1. CH$_3$CH$_2$CH$_2$CH$_3$ on (131)-oriented C54 TiSi$_2$ with a mixed Si/Ti terminating layer (crystal axes chosen so that a < b < c): detailed balance with unit sticking on r²SCAN+rVV10//rev-vdW-DF2 (remark: the same calculation in rev-vdW-DF2 missed its lab check on binding energies) lg(k$_{des}$/s⁻¹) at T = 200 °C 8.3, lg(k$_{des}$/s⁻¹) at T = 300 °C 9.7, lg(k$_{des}$/s⁻¹) at T = 400 °C 10.7
2. (30$\bar{3}$2)[1$\bar{2}$10] STGB in hcp Ru: DFT-PBEsol (remark: the same calculation in r2SCAN missed its lab check) grain boundary formation energy 1.774 J/m²
3. isolated slab with 6 metal-atom layers built from bulk P21/c HfO$_2$ in the (001) orientation, H$_2$O coverage of 3 per 26 Å² on each side: r²SCAN+rVV10 (remark: not checked against measurements) CN_eff (cation layer 1 from the surface, two-face average) 6.6, CN_eff (cation layer 2 from the surface, two-face average) 6.7, CN_eff (cation layer 3 from the surface, two-face average) 6.8
4. amorphous In-Zn oxide (In:Zn = 1:3), nearest metal to an H on metal at an O vacancy holding two H (charge +2): DFT (r2SCAN) (remark: such values missed their lab check; a learned potential made the glass) mean absolute ⁶⁷Zn quadrupolar coupling constant C_Q over 4 sites where that atom is Zn 16.7 MHz, 4-site minimum of the magnitude of C_Q = eQV_zz/h for Zn-67 where the atom in question is Zn 10.8 MHz, largest absolute ⁶⁷Zn quadrupole coupling constant C_Q among 4 sites occupied by Zn 24.4 MHz, ⁶⁷Zn NQCC (C_Q) magnitude scatter (1σ, N = 4 Zn sites) 5.7 MHz
5. C atom adsorbed on the Co(0001) surface: r²SCAN+rVV10//rev-vdW-DF2 (remark: the same calculation in rev-vdW-DF2 missed its lab check) formation energy w.r.t. CH$_4$(g) + H$_2$(g) 2.51 eV
6. a C dangling bond (backed by three C, a C on a Si site of the top layer) near the interface of SiO2 on the polar faces of 4H-SiC (model 4), 1.1 Å into the 4H-SiC from interface 1, the Si face, (0001), of 4H-SiC against SiO2: DFT (r2SCAN) (remark: one site in one model; shallow levels aren't counted) lowest-formation-energy charge state with the Fermi level at the valence band edge of 4H-SiC 1 e, equilibrium defect charge with E$_F$ aligned to the bottom of the conduction band of 4H-SiC 0.00 e
7. O⁻ + SnBr⁺ ion-pair channel of gas-phase SnOBr under electron impact: B2GP-PLYP-D3(BJ)//ωB97X-D3(BJ) (remark: not checked against measurements) thermodynamic threshold energy at 0 K 8.94 eV
8. otherwise H-covered Si(110), band of the symmetric C-H stretch of CH3 bonded to Si (one mode per cell) at the reacting site before the step SiH2CH3* → SiH* + CH4(g) (at two bonded surface atoms (Si-SiH2CH3 and Si-H)), 1.3 nm² cell: rev-vdW-DF2 harmonic wavenumber 2940 cm⁻¹
9. interstitially incorporated Cu in amorphous CaMgSi$_2$O$_6$, -1 charge state, Fermi level at the middle of the gap, averaged over supercells using the most stable site in each: r²SCAN+rVV10 on r²SCAN geometries (remark: not checked against measurements; a learned potential made the glass) formation energy in the Cu-rich limit (bulk Cu reference) 3.36 eV, dissolution energy with respect to a free Cu atom -0.78 eV
10. yttrium interstitial in hydrogenated silicon nitride glass (SiN:H), 20 at.% hydrogen, q = 0, ensemble mean over amorphous models, lowest-energy site in each: r²SCAN+rVV10 on r²SCAN geometries (remark: not checked against measurements; the glass is a bond-switching model; the guest binds to a flaw of the glass in some cells) formation energy in the Y-rich limit (bulk Y reference) -1.27 eV, dissolution energy with respect to a free Y atom -5.60 eV
11. an isolated pair of neutral Cu and Br atoms, lowest electronic state found, head-on collision, by centre-of-mass energy: scalar-relativistic LDA (remark: not checked against measurements) r$_{min}$ at 1 eV 1.601 Å, r$_{min}$ at 3 eV 1.542 Å, r$_{min}$ at 10 eV 1.412 Å, r$_{min}$ at 30 eV 1.230 Å, r$_{min}$ at 100 eV 0.996 Å, r$_{min}$ at 300 eV 0.795 Å
12. single F-for-O substitution in a low-density model of amorphous InGaZnO$_4$ at 4.75 g/cm³, O site originally coordinated by Ga (1.82 Å) and two In (2.06 and 2.11 Å): DFT (r2SCAN) (remark: a learned potential made the glass; not checked against measurements; one site in one model; in a larger cell the conduction band may take its electrons; the ion has left its site, so it's more like an interstitial near a neutral vacancy) (+1/-1) level's depth below the conduction band minimum -0.68 eV
13. RhCl on Cl-precovered Rh(111) (3.0 Cl/nm²), surface cell area 1.01 nm²: rev-vdW-DF2 (remark: this method missed its lab check on clean surfaces) E$_f$ [reference phases: Rh(s), HCl(g), H$_2$(g)] 0.29 eV, coverage-induced change in adsorption energy from the clean surface (positive if weaker) 0.06 eV
14. amorphous oxide of In and Ga in the atomic ratio 2:1, Ga atom (bonded to 4 O; 2.60 Å from the defect) at an O vacancy holding one H (charge +1; as H on metal; the missing O was bonded to 2 In and 1 Ga; nearest metals In at 1.9 Å, In at 2.1 Å, Ga at 2.6 Å, Ga at 3.1 Å and Ga at 3.3 Å): DFT (r2SCAN) (remark: not checked against measurements; a learned potential made the glass; without the cell's charged background, about 0.2 eV higher per unit of positive charge; with the core hole its sign may differ) initial-state contribution to the Ga 1s binding energy shift from the average over Ga atoms in the defect-free film -0.47 eV, change in the atom's initial-state Ga 1s binding energy on introducing the defect -0.19 eV
15. adlayer of HfCp on Hf/N-terminated HfN(100), surface cell area 1.03 nm²: rev-vdW-DF2 (remark: the program warned about an electronic state) work function of the adsorbate-covered surface at 4.9 per nm² 3.23 eV, adsorbate Bader charge, averaged over the adlayer, at 4.9 adsorbates/nm² 0.10 e
16. Sn(NMe2)4 adsorbed on amorphous Si3N4 with 4.3 NH2 and 4.3 NH per nm², associative (non-dissociative) adsorption at 0.86 nm⁻²: r²SCAN+rVV10 (remark: partly dissociated, with a bond stretched by over 18%; one small patch, and a learned potential made the glass; the surface is metastable, as it has a lower form; a bond of the surface opens) adsorption-induced deformation energy of the surface 2.58 eV, energy cost of distorting the adsorbate from its free geometry to its adsorbed geometry 1.50 eV, E$_{int}$ between the deformed adsorbate and surface -5.74 eV, nonlocal correlation contribution to the adsorption energy (dispersion) -0.85 eV
17. free-standing 1T-PtSe$_2$ monolayer with Sn at the Se site: hybrid DFT (HSE06) (remark: the spin is unsure; such sites, shapes and spins missed their lab check) N_↑ − N_↓ (q = 0) 0.0 μB
18. F at the Σ3 (111)[1-10] symmetric tilt grain boundary in bcc Mo, one solute atom per 0.69 nm²: RPBE (remark: the same calculation in r2SCAN missed its lab check) min E$_{seg}$ vs. substitutional solute in bulk Mo (E$_{seg}$ < 0: segregation favored) -2.07 eV
19. V_O–F complex near the a-SiO$_2$/a-InGaZnO$_4$ interface, model 2, at a depth of 5.7 Å in amorphous SiO$_2$ from interface 1: hybrid DFT (HSE06) (remark: one site in one model) total spin magnetic moment (q = +1) 0.00 μB, F–Si bond length, the shortest bond of the F atom, in charge state +1 1.737 Å, IAO charge of the F atom, charge state +1 -0.45 e
20. NiAl (CsCl-type) Σ7(321)[$\bar{1}$11] STGB with S substituted for Al, 1.09 at/nm² of solute: RPBE (remark: not checked against measurements) ΔE$_{seg}$, most stable site, referenced to the like site in bulk NiAl (negative for binding) -0.96 eV
21. bare TiN(100) slab, RuO4 adsorbed on a full inhibitor layer of pyridine (bound by pyridine → C5H4N* + ½ H2; 4.5 per nm²), 1.78 nm² supercell: transition-state theory on r²SCAN+rVV10 (remark: not checked against measurements; its electronic state is in doubt; the adsorbed precursor is ionized, so this holds only at about one per cell; with estimated vibrations) Arrhenius activation energy for molecular desorption (250 °C) 1.70 eV, log10 of the desorption prefactor of the molecularly adsorbed species in s⁻¹ at 250 °C 15.4, log10 of the molecular desorption rate constant in s⁻¹ at 150 °C -4.9, log10 of the molecular desorption rate constant in s⁻¹ at 250 °C -1.0, log10 of the molecular desorption rate constant in s⁻¹ at 350 °C 1.6
22. the gas-phase dissociative ionization e⁻ + TaCl4(NC4H8) → TaCl4⁺ + NC4H8 + 2 e⁻, ligand: pyrrolidino: r²SCAN-D4//ωB97X-D3(BJ) (remark: not checked against measurements) thermodynamic threshold energy at 0 K 10.25 eV
23. aqueous etch step in which H2O, aided by ethylenediamine (en), breaks the Si-Ge bond of the SiGe model cluster SiH$_2$(GeH$_3$)-GeH$_3$, 3 extra explicit H2O, [etchant] = 1 M, associative pathway: PBE0-D3(BJ)/SMD//B3LYP-D4 (remark: this method missed its lab check; no saddle was found, so a constrained structure stands in for it) Gibbs free energy of TS2 (Si–Ge bond cleavage) relative to the separated reactants at 25 °C 64.8 kJ mol⁻¹
24. amorphous 1:3:6 indium-gallium-zinc oxide, Ga atom (bonded to 4 O; 3.54 Å from the defect) at an O vacancy holding one H (charge -1; as H on metal; the missing O was bonded to 1 Ga and 3 Zn; nearest metals Ga at 1.7 Å, Zn at 2.0 Å, Zn at 2.7 Å, Zn at 3.1 Å and Zn at 3.2 Å): DFT (r2SCAN) (remark: such values missed their lab check; a learned potential made the glass; it may ionize in a larger cell; metals trap two of the electrons, and in HSE06 such forms are almost never as stable as charge +1) ⁷¹Ga QCC (C_Q) 10.3 MHz, electric-field-gradient (EFG) asymmetry η 0.54